crystal	space group	system	functional	result
AlAg3B8	P6/mmm, No. 191	-	DFT-r2SCAN	mass per unit volume 6.012 g cm⁻³; average nearest-neighbour interatomic distance 2.025 Å; cell length a 3.018 Å; c 15.31 Å; ⟨d⟩ from the Ag site to its 12 NNs 2.683 Å
D019 YMg3	-	-	vdW-DF-cx	mean atomic volume 24.7 Å3/atom
Hf4RhIn	P4/mmm	+2.4% biaxial strain in the (001) plane	DFT-HSE06	mean atomic volume 20.7 Å3/atom
Pb2SrO2Br2	C2/m, No. 12	with the lattice vectors of SrPb2O2Cl2	r²SCAN+rVV10	calculated energy band gap 2.63 eV